Simulation summary

crystal; symmetry; system; functional; result
hcp Al; P63/mmc; Hg substituting for Al, 1 in 48; DFT (PBEsol); substitution energy 0.52 eV
WMoSe2Te2; P-3m1; -; HSE06+D3(BJ); "calculated widest gap near the Fermi level 0.980 eV; calculated gap between filled and empty levels 0.980 eV"
Ti2V2AlN3; P6_3/mmc; -; DFT (LDA); density of states within about 0.4 eV of the Fermi level 0.543 states/eV per atom
Sn3Si3N8; C2; neutral Sn vacancy (site 2 of 2), 28-atom cell; DFT (PBEsol); "net spin moment of the cell 4.001 μB; largest spin moment on one atom 0.496 μB"